Simulation summary

With PBEsol, we obtain for a neutral Al vacancy (site 2 of 4) in GaAl4P2As3 in Imm2 (30-atom cell) (remark: doubtful: the moment doesn't fit the electron count, so bands are partly filled on this k-mesh) a total magnetic moment per cell of 0.565 μB and a largest local magnetic moment (spin contribution) of 0.097 μB.
With r2SCAN, we obtain for S substituting for Br in Cs2MoBr6 in Fm-3m (1 in 24) an electronic density of states near the Fermi level (within about 0.4 eV) of 0.249 states/eV per atom, a spin polarization ratio near the Fermi energy of 99.08 %, a total magnetic moment per cell of 7 μB and a largest local magnetic moment (spin contribution) of 1.635 μB.
With vdW-DF-cx, we obtain for a (0001)-oriented film of Au3Cu (~12 Å slab cut parallel to {0001} of the hexagonal parent structure, with Pd occupying the outermost Au sites) an electronic density of states near the Fermi level (within about 0.2 eV) of 0.430 states/eV per atom.
With LDA, we obtain for Ta-site Ca in 2H-tantalum(IV) selenide in P63/mmc (1-in-8 replacement) (remark: doubtful: it includes the strain energy of another functional's geometry) an energy of substitution of 0.5 eV.
With r2SCAN, we obtain for a (110) slab of La2PdRu in Fm-3m (thickness t = 12.6 Å) a vacuum work function of 3.0 eV.
Calculations on C3SiTiW in P3m1 with r2SCAN yield an electronic density of states near the Fermi level (within about 0.2 eV) of 0.352 states/eV per atom.
Calculations on C substituting for N (next to 1 In, 2 Sc and 3 Y) in Y3Sc3In2N8 in P2/m (1 in 16) with SCAN+rVV10 (remark: doubtful: it includes the strain energy of another functional's geometry) yield an energy of substitution of 4.1 eV.
Calculations on Lu substituting for Y in MgY2Rh4P3 in C222 (1 in 6) with rev-vdW-DF2 yield an electronic density of states near the Fermi level (within about 0.4 eV) of 0.440 states/eV per atom.
With HSEsol, we obtain for a (100) slab of calcium fluorotitanate in C2/m (thickness t = 4.1 Å) an electron affinity of 3.8 eV.
With PBEsol+D3(BJ), we obtain for a 2D sheet of AgGaP2S6 in C2 (1L) a theoretical Eg (direct) of 1.594 eV.
Calculations on a (010) slab of Mg2SSe4Zn3 in Cm (thickness t = 8.1 Å) with r2SCAN yield an E_vac − E_VBM of 6.3 eV.
With N12, we obtain for Se substituting for Te (site 2 of 2) in PdTe2 in Pnma (1 in 16) (remark: doubtful: it includes the strain energy of another functional's geometry) an energy of substitution of 0.2 eV.
Calculations on ThZn4 in I4/mmm with PBEsol yield an electronic density of states near the Fermi level (within about 0.4 eV) of 0.570 states/eV per atom.
Calculations on Rh substituting for Si in Lu2Si2O7 in C2/m (1 in 6) with PBEsol yield a total magnetic moment per cell of 1 μB and a largest local magnetic moment (spin contribution) of 0.462 μB.
With r2SCAN+rVV10+SOC, we obtain for Cu3S4Sb in Pmn21 an electronic density of states near the Fermi level (within about 0.4 eV) of 0.206 states/eV per atom.
Calculations on the (010) surface of NbPtSi in Pnma (7.6 Å film) with PBEsol yield a vacuum work function of 4.7 eV.
With HSEsol, we obtain for a (110) slab of IrRu2Si3 in P4/mmm (thickness t = 6.3 Å) (remark: doubtful: it includes the strain energy of another functional's geometry) an E_surf of 1.4 J/m².
With r2SCAN, we obtain for S-site Sb (site 4 of 4) in CrCsP2S7 in C2 (1-in-28 replacement) an a-axis lattice constant of 8.687 Å, a b-axis lattice constant of 9.665 Å, a c-axis length of 7.007 Å, a ⟨dNN⟩ at the dopant site of 2.504 Å and a change in cell volume per atom of 1.370 %.
Calculations on Co2PdNi3 in C2/m with HSE06 (remark: doubtful: it includes the strain energy of another functional's geometry) yield a formation enthalpy of -0.1 eV per atom.
With DD-RSH-CAM, we obtain for W-site Zn in tungstia in P-421m (1-in-8 replacement) (remark: doubtful) a theoretical widest band gap in the vicinity of the Fermi level of 1.629 eV. As measured, undoped WO3 (γ, monoclinic I) has a band gap of 2.6 eV (298 K).
Calculations on a neutral interstitial B atom in CInZr3 in Pm-3m (40-atom simulation cell, with respect to the elemental phases) with PET-MAD-S 1.6 (machine-learned potential) yield a defect formation energy of 0.5 eV.
Calculations on Cl2Se2Zr in C2/m with HSE06+D3 yield an average interlayer spacing of 6.479 Å.
Calculations on Mo2C in I4/mcm with PBEsol yield a cell volume per atom of 11 Å³/atom.
Calculations on a (010) slab of Be2CdSe3 in Fdd2 (thickness t = 11.6 Å) with PBEsol yield an E_vac − E_VBM of 5.7 eV.